With PBEsol, we obtain for substitutional Sr on the Ca site in Al3Ca2Pd in P63/mmc (sublattice concentration 1/12) a DOS within ~0.4 eV of EF of 0.429 states/eV per atom. With HSE06, we obtain for Ag substituting for Al in TiCu2Al in Fm-3m (1 in 8) a DOS within ~0.4 eV of EF of 0.284 states/eV per atom.